| compound | space group | case | theory | result |
|---|---|---|---|---|
| Al₃Ga₂Mg₂ | C2/m | substitutional In impurity at the Ga site, 1 in 8 | HSE | substitution energy E_sub 0.6 eV |
| InCsBr₃(101̄0) surface | R3̄ | 7.0 Å film | HISS | electron affinity (EA) 3.4 eV |